| compound | space group | case | method | remark | result |
|---|---|---|---|---|---|
| SrCo2As2 | I4/mmm | - | DFT (r2SCAN) | - | net moment 0.00 μB per atom |
| monoclinic Mg<sub>2</sub>Pb<sub>2</sub>As<sub>3</sub>P | C2, no. 5 | - | a fit to the RPA's screening (on r2SCAN's bands) | - | inverse range of the screening 1.11 Å⁻¹ |
| monoclinic Cu<sub>3</sub>POSe<sub>3</sub> | Cm, no. 8 | Sn<sub>P</sub> | a hydrogen-like model (on r2SCAN's band mass) | a hydrogen-like estimate | defect's acceptor level, above the valence-band top 0.06 eV; defect's deepest level, from the nearer band edge 0.06 eV |
| orthorhombic Tl<sub>2</sub>Cu<sub>2</sub>SnS<sub>4</sub> | Ibam, no. 72 | - | DFT (PBEsol) | - | mean surface energy of the equilibrium shape 0.224 J/m²; share of the equilibrium shape on its main form of face 26 %; flatness of the equilibrium shape 1.33; elongation of the equilibrium shape 1.09; sphericity of the equilibrium shape 0.92; formation energy of a 5 nm particle -0.273 eV per atom |